Simulation summary

## isolated Y atom on defective free-standing ML 1H-MoS2 (one V_S, upper S sublayer)
r2SCAN+rVV10 results
remark: not checked against measurements
energy barrier for penetration through the sheet from above, measured from the landing site: 7.01 eV
Eb(bottom→top) through the sheet, referenced to the landing site: 4.63 eV

## Ga2O3 (amorphous), O atom (bonded to 3 Ga; 2.45 Å from the defect) at an O vacancy (charge 0; the missing O was bonded to 4 Ga; nearest metals Ga at 1.5 Å, Ga at 1.8 Å, Ga at 2.3 Å, Ga at 2.3 Å and Ga at 3.4 Å)
r²SCAN results
remark: such values missed their lab check; a learned potential made the glass
¹⁷O quadrupolar coupling constant C_Q: 4.36 MHz
electric-field-gradient (EFG) asymmetry η: 0.58

## CoCp(CO)2 adsorbed on Co/Si-terminated CoSi(100) precovered with 20.5 Co per nm², 1.56 nm² of surface per periodic cell
r2SCAN+rVV10//rev-vdW-DF2 results
remark: the same calculation in rev-vdW-DF2 missed its lab check on clean surfaces; the energy of spin polarization is rev-vdW-DF2's; a pose with a barely broken bond is lower; an adsorbed state may be short-lived; it may split as it lands; the slab's lower magnetic state isn't used
chemisorption or physisorption energy (negative if bound): -4.18 eV

## isolated system of one neutral chromium atom and one neutral cesium atom, lowest-energy state found, zero impact parameter, as a function of c.m. collision energy
scalar-relativistic CCSD(T) results
remark: not checked against measurements
distance of closest approach at 10 eV: 1.736 Å
distance of closest approach at 100 eV: 1.132 Å
distance of closest approach at 1000 eV: 0.619 Å
distance of closest approach at 3000 eV: 0.4416 Å

## F-43m SiGe host with carbon incorporated at 3.12% of the silicon lattice positions (7.3×10²⁰ cm⁻³), ordered alloy, periodically repeated neutral dopants, lattice constants fixed at the undoped r2SCAN values, no SOC
HSE06 on r2SCAN geometries results
remark: not checked against measurements
electron–dopant coupling strength (RMS matrix element × cell volume, Δk = 0.57 Å⁻¹, 0.04 eV from the CB edge): 7 eV Å³

## CH2OH(ads) → CH2(ads) + OH(ads) on W(110)
rev-vdW-DF2 results
remark: this method missed its lab check
transition-state energy relative to the adsorbed reactant: 0.21 eV

## Pd2Be (I4/mmm)
RPBE results
remark: not checked against measurements
ρλ along the a axis at constant λ: 8.91 ×10⁻¹⁶ Ω m²
ρ₀λ product along c (constant mean free path approximation): 10.3 ×10⁻¹⁶ Ω m²
direction-averaged ρ₀λ product (constant mean free path approximation): 9.34 ×10⁻¹⁶ Ω m²

## a 4-atom Mo cluster on bare MgO(100), lowest flat-lying form
r2SCAN+rVV10 results
r_min(Mo-Mo) within the cluster: 2.27 Å
shortest distance to a surface O atom: 2.21 Å
overall charge state of the cluster from Bader charge analysis: -0.22 e
Hirshfeld net spin population N↑ − N↓ of the cluster: 1.6 Bohr magnetons
metal–support adhesion energy of the whole cluster, with the free cluster held in its adsorbed shape (positive if bound): 3.88 eV

## the gas-phase reaction ZnMe(iPr) → ZnHMe + propene
PBE0-D3(BJ) results
remark: not checked against measurements
reaction enthalpy change, ΔH_rxn (298 K): 91.7 kJ mol⁻¹
ΔS of reaction at T = 298 K and p = 1 bar: 144 J/(mol K)

## hydroxylated α-cristobalite SiO2(101) with 4.9 single silanols per nm², etch step (*O)3Si(OH) + HF(g) + HF(g) → (*O)2SiF(OH) + *OH + HF(g) (HF breaking the Si-O back bond, with a second HF as the proton's relay), simulation cell with a 1.63 nm² cross-section parallel to the surface
ωB97M-V//r2SCAN+rVV10 results
remark: not checked against measurements; a better way to the gas may need less
desorption energy (E_des) of the gas-phase product: 0.54 eV

## TiCl3 adsorbed on Al-terminated Al3Ti(110)
optB88-vdW//rev-vdW-DF2 results
remark: the same calculation in rev-vdW-DF2 missed its lab check on binding energies
adsorption Gibbs free energy ΔG_ads(T, p) at T = 200 °C and p = 10 Pa, harmonic approximation: -1.24 eV
adsorption Gibbs free energy ΔG_ads(T, p) at T = 300 °C and p = 10 Pa, harmonic approximation: -0.97 eV
adsorption Gibbs free energy ΔG_ads(T, p) at T = 400 °C and p = 10 Pa, harmonic approximation: -0.70 eV

## dissociative attachment process e + MoFCl → Cl + MoF⁻ in the gas phase
B2GP-PLYP-D3(BJ)//ωB97X-D3(BJ) results
remark: not checked against measurements; a ground state's spin is unsure
thermochemical reaction threshold ΔE(0 K): 3.31 eV

## in-plane Mn diffusion at the Cu(111)/TiN(111) coincidence interface (N-terminated TiN), 4:3 coincidence cell, rotation angle 30°, TiN strained by -2.4% and -2.4%
RPBE results
remark: the same calculation in r2SCAN missed its lab check; an idealized interface
sum of migration energy along [-101] and any defect formation energy: 0.85 eV
sum of migration energy along [1-21] and any defect formation energy: 0.85 eV
minimum activation energy over directions, referenced to bulk diffusion: -0.80 eV
difference between grain-boundary and bulk activation energies plus segregation energy (lowest-barrier direction): -1.62 eV

## substitution of H2O in [Zn(H2O)6]²⁺ by Cl⁻ to give [ZnCl(H2O)5]⁺ in water
DLPNO-CCSD(T)/CBS//B3LYP-D4 plus ωB97M-V/SMD solvation with no outer waters results
remark: the same calculation in ωB97M-V/SMD missed its lab check; the method's mean absolute error on like measurements is 9.5 log units
log10 K_assoc at T = 25 °C: 9.1

## gas-phase dissociation Zn(iPr)⁺ → Zn + iPr⁺
ωB97M-V//ωB97X-D3(BJ) results
remark: not checked against measurements
energy of dissociation at 0 K: 0.74 eV

## gas-phase reaction Al(CH3CH(CH2)CH3)2(iPr-amd) → Al(CH3CH(CH2)CH3)(iPr-amd) + CH3CH(CH2)CH3, iPr-amd: N,N'-diisopropylacetamidinate
ωB97M(2)//PBE0-D3(BJ) results
remark: not checked against measurements
molar enthalpy of reaction at 298 K: 350.4 kJ mol⁻¹

## clean copper (111) surface, ordered monolayer of the alcohol C18H38O (R-OH → RO* + ½ H2, R = octadecyl), grafting density 3.64 molecules/nm², 1 per simulation cell
BEEF-vdW on rev-vdW-DF2 geometries results
remark: this kind of calculation missed its lab check; such changes were mostly too negative
Φ_coated − Φ_uncoated: -1.38 eV

## a free-standing (101) film of 8 cation layers cut from polar orthorhombic (Pca21) Hf0.5Zr0.5O2, polar axis c, Hf and Zr in alternate planes, at +1.5% biaxial strain, bare
one-shot HSE06 on r2SCAN+rVV10 orbitals and geometries results
remark: not checked against measurements
relative energy of the identically strained bulk counterpart (unstrained monoclinic P21/c bulk taken as zero): 83.3 meV per cation

## otherwise Cl-covered Si(001)-2×1, reaction SiHCl3(g) → SiCl3* + H* (dissociative adsorption) at the two atoms of one dimer (bare Si and bare Si), 2.36 nm² cell
transition-state theory on HSE06-D3(BJ)//r2SCAN+rVV10 results
remark: r2SCAN+rVV10 missed its lab check on barriers
log10 of the pseudo-first-order rate constant (s⁻¹) for reaction of a free site with the gas at 1 Torr and 400 °C: 1.2
log10 of the pseudo-first-order rate constant (s⁻¹) for reaction of a free site with the gas at 1 Torr and 600 °C: 1.2
log10 of the pseudo-first-order rate constant (s⁻¹) for reaction of a free site with the gas at 1 Torr and 800 °C: 1.3
log10 of the pseudo-first-order rate constant (s⁻¹) for reaction of a free site with the gas at 1 Torr and 1000 °C: 1.4
log10 surface reaction rate constant (s⁻¹, from the adsorbed state, 400 °C): 7.1
log10 surface reaction rate constant (s⁻¹, from the adsorbed state, 600 °C): 8.3

## gas-phase bond fission of SnF3 yielding SnF2 + F
PBE0-D3(BJ)//ωB97X-D3(BJ) results
remark: not checked against measurements
bond dissociation energy D_0: 2.56 eV

## bare monoclinic-phase HfO2 (-111) substrate, surface O atom (bonded to 2 Hf, and to Hf of the adsorbate; 0.1 Å above the adsorbate-free surface's top heavy atom) beside intact adsorbed HfCp(NMe2)3, coverage = 0.76/nm2
r2SCAN on r2SCAN+rVV10 geometries results
atoms-in-molecules (AIM) charge on O in the ground state: -1.31 e
q_Bader(O) with the core hole (hole charge included): -0.80 e

## reaction Ru(C2H5)Cp(CO)2* → Ru(C2H4)Cp(CO)2* + H* on Ru(0001) precovered with 3.1 C2H5 per nm², 1.59 nm² of surface per periodic cell
harmonic transition-state theory on r2SCAN+rVV10//rev-vdW-DF2 results
remark: the same calculation in rev-vdW-DF2 missed its lab check on clean surfaces' barriers; the barrier may be too high, as the path starts above the reactants' lowest state; may be too fast, as any rise to the separated fragments isn't counted
decadic logarithm of the forward rate coefficient in s⁻¹ at 200 °C: 2.2
decadic logarithm of the forward rate coefficient in s⁻¹ at 300 °C: 4.1
decadic logarithm of the forward rate coefficient in s⁻¹ at 400 °C: 5.4
base-10 logarithm of the reaction probability per incident gas molecule at 300 °C, if not blocked by the layer: 0.0

## gaseous Pt(allyl)2, name: bis(allyl)platinum
B2GP-PLYP-D3(BJ)//ωB97X-D3(BJ) results
remark: not checked against measurements; the ion is at best metastable
adiabatic electron affinity (rearranged anion): -0.19 eV
vertical photodetachment energy of the anion in its rearranged form: 0.29 eV

## bare Pt(111) surface
RPBE on r2SCAN+rVV10 geometries results
workfunction: 5.53 eV

## amorphous Al2O3 with 7.2 OH per nm², reaction C3H9OSi* + H2 → C3H10OSi + H* at a full inhibitor layer of chlorotrimethylsilane (bound by SiMe3Cl + H* → SiC3H9* + HCl; 2.7 per nm²), 1.11 nm² cell, gas at 10 Pa
transition-state theory on r2SCAN+rVV10 results
remark: this method missed its lab check on layers' densities and losses; one patch of a glass that a learned potential made; other bonds change too; the slab has a lower form
log10 of the net rate per site in s⁻¹ at 150 °C, ignoring competing reactions: -19.6
log10 of the net rate per site in s⁻¹ at 250 °C, ignoring competing reactions: -14.4
log10 of the net rate per site in s⁻¹ at 350 °C, ignoring competing reactions: -11.3
log10 of the net rate per site in s⁻¹ at 450 °C, ignoring competing reactions: -9.3

## saddle point for F migration into the Mo(110) surface, the most weakly bound atom of an adsorbed layer of 5.3 F atoms/nm² (3 per cell), with the others left on the surface, between its most stable site on the surface and that 2.15 to 4.3 Å deep
rev-vdW-DF2 results
remark: the saddle leads to a state with another adatom moved
largest atomic displacement in the host lattice caused by all the cell's fluorine atoms together: 0.53 Å
F-induced host strain energy (supercell total for all F atoms): 3.19 eV

## orthorhombic (Pca2_1) Hf0.5Zr0.5O2(111) ferroelectric capacitor with Ru(0001) electrodes at zero bias, 10 cation planes thick, ordered alloy, hcp Ru strained to fit the film, abrupt single-domain model, polarization counted from cubic fluorite, at the interface that the polarization points toward
r2SCAN+rVV10 results
remark: not checked against measurements
areal density of contacts between hafnium in the film and ruthenium in the electrode: 13.3 per nm²
smallest interatomic separation between film-side Hf and electrode-side Ru: 2.99 Å
average Hf–Ru contact length (Hf in the film, Ru in the electrode): 3.29 Å

## [BiF2(H2O)5]+ in aqueous media, distorted pentagonal bipyramidal, singlet
B3LYP-D4/C-PCM with no outer waters results
smallest bond length between Bi and F: 2.136 Å
greatest distance from Bi to a bonded F atom: 2.153 Å
length of the shortest Bi–OH₂ bond: 2.484 Å
maximum Bi–O(water) bond length: 2.721 Å

## Mo-substituted SnO2 (P42/mnm, Sn-site dopant fraction x = 4.17%, N_Mo = 1.1×10²¹ cm⁻³), periodic dopants in the neutral charge state, lattice vectors of the r2SCAN-relaxed undoped host, spin-orbit effects omitted
LAK on r2SCAN geometries results
remark: not checked against measurements
calculated mean energy of the second-lowest majority-spin impurity band in the gap (above the valence band edge): 2.16 eV
calculated bottom of the second-lowest majority-spin impurity band in the gap (above the valence band edge): 2.14 eV
calculated top of the second-lowest majority-spin impurity band in the gap (above the valence band edge): 2.19 eV
filling of the second-lowest majority-spin impurity band in the gap: 100 %
share on Mo of the second-lowest majority-spin impurity band in the gap: 72 %
weight of the second-lowest majority-spin in-gap impurity band on the atoms neighboring Mo: 19 %

## the gas-phase dissociation GeH2(py) → GeH(py) + H, py: pyridine
CCSD(T)//ωB97X-D3(BJ) results
remark: not checked against measurements
bond dissociation energy D_0: 2.92 eV

## a-SiN:H ([H] = 20 at.%, cell composition Si44N62H26), one Kr atom, lowest-energy interstitial site of one cell, centre 2.15 Å from the nearest pristine host atom, shortest contact with the host Kr···H 2.34 Å
PBE0-D3(BJ) on r2SCAN+rVV10 geometries results
remark: not checked against measurements; the glass is a bond-switching model
incorporation energy relative to the isolated gas species (negative if bound): 0.60 eV

## Al0.67Sc0.33N constrained to the flat-layered hexagonal structure and containing 18.8% Be on a cation basis plus compensating V_N on 6.25% of the N sublattice, fully relaxed, single Al23Sc16Be9N45 SQS
GGA-PBEsol results
remark: not checked against measurements
relative energy with respect to the wurtzite phase: 47.7 meV per formula unit